HSE06 gives BiZnYbCaAs (Cmc2$_{1}$, #36) a calculated band gap of 0.6 eV.

HSE06 gives K$_{2}$GeSiSe$_{4}$ (I$\bar{4}$2m, #121) a calculated band gap of 2.0 eV.

r²SCAN predicts that rubidium germyl (RbGeH$_{3}$) (R3m, #160) has a calculated band gap of 3.2 eV.

r²SCAN predicts that Cd(IO3)2 (P21) has a calculated band gap of 3.9 eV.